When the $\mathrm{Li_{Al}}$-$\mathrm{Ga_{Al}}$ associate in wurtzite aluminum nitride in #186 (charge +1, spin 3/2, about Cs symmetry, nucleus: Al with 4 N at 1.87 to 1.90 Å, 1.9 Å from the atom with the most spin, mean of 2 alike) is calculated with PBEsol on HSE06 geometries, the ²⁷Al quadrupolar coupling constant is 3.00 MHz and the spin density integrated over the atom's Voronoi cell is 0.001 electrons.

We ran DD-PBE0 on HSE06 geometries on the $\mathrm{C_{O}}$-$\mathrm{C_{O}}$ associate in corundum (alumina) (charge 0, spin 1, about C1 symmetry, nucleus: Al with 3 O at 1.77 to 1.83 Å and 2 C at 1.94 to 1.98 Å, 1.94 Å from the atom with the most spin) and found that its ²⁷Al quadrupolar coupling constant is -10.7 MHz and its spin density integrated over the atom's Voronoi cell is 0.098 electrons.